Calculated properties

HSE03 gives WMo₃Se₃Te₅ (P3m1) (+3% (0001) biaxial strain) a theoretical electronic band gap of 0.00 eV.